- La₂Ag₄ZnAl₃ [C222, no. 21], Laᵢ⁰ defect, 30 atoms per supercell, pure elements as reference: DFT-PBEsol E_f 2.51 eV
- Sr₂Ag₃AlSn₄ [P-4m2, no. 115], Al(Sn)⁰ defect (site 3 of 3), 30 atoms per supercell, pure elements as reference: hybrid DFT (HSE06) (remark: doubtful: it includes the strain energy of another functional's geometry) E_f 0.43 eV
- TiMo8 [I4/mmm], neutral Mo vacancy (next to 6 Mo and 2 Ti), 27-atom cell, Ti-rich: DFT-PBEsol (remark: doubtful) E_f 3.51 eV
- YGa₆ [P4/nbm, no. 125], Gaᵢ⁰ defect, 28-site supercell, μ_Ga at the Ga-rich limit: SevenNet-l3i5 (machine-learned potential) E_f 0.52 eV
- CaCuPtGe2 [I-4m2], neutral Ge vacancy, 25-atom cell, from the pure elements: DFT (r2SCAN) E_f 1.68 eV
- WMoRuIr [Pmmm, no. 47], Ru(Mo)⁰ defect, 32 atoms per supercell, pure elements as reference: hybrid DFT (HSE06) (remark: doubtful: it includes the strain energy of another functional's geometry) E_f -0.13 eV
- Na3NbSe4 [I-43m], neutral Na vacancy, 32-atom cell, from the pure elements: hybrid DFT (HSE06) (remark: doubtful: it includes the strain energy of another functional's geometry) E_f 3.05 eV
- Ga₄NAs₃ [Amm2, no. 38], V(N)⁰ defect, 32 atoms per supercell, pure elements as reference: DFT (LDA) (remark: doubtful: it includes the strain energy of another functional's geometry) E_f 1.54 eV
- Hf2TiPt9 [P4/mmm], neutral Pt-on-Hf antisite, 48-atom cell, from the pure elements: PET-OMat-S (machine-learned potential) E_f 3.64 eV
- HfZrSSe₃ [P-3m1, no. 164], Sᵢ⁰ defect, 48 atoms per supercell, pure elements as reference: PET-MAD-S 1.6+D3(BJ) (machine-learned potential) E_f 0.95 eV
- PuPt2 [Fd-3m], neutral Pt-on-Pu antisite, 24-atom cell, Pt-rich: DFT (LDA) (remark: doubtful: it includes the strain energy of another functional's geometry) E_f -0.56 eV
- Pt₃Cu₂Al₁₀ [C2/m, no. 12], V(Al)⁰ defect (site 2 of 5), 45 atoms per supercell, pure elements as reference: BLYP (remark: doubtful: it includes the strain energy of another functional's geometry) E_f 1.48 eV